Formula; Symmetry; expt.; Method; Bulk modulus [GPa]
Fe5NiSnGe; Amm2; -; PET-OMat-S (machine-learned potential); 118
B1 TaC; -; bulk modulus = 330 GPa (298 K, isothermal); DFT-PBE; 328
rock-salt MgS; -; bulk modulus = 78.9 GPa; SevenNet-l3i5 (machine-learned potential); 73
rock-salt TiN; Fm-3m; bulk modulus = 325 GPa (cubic); optB88-vdW; 283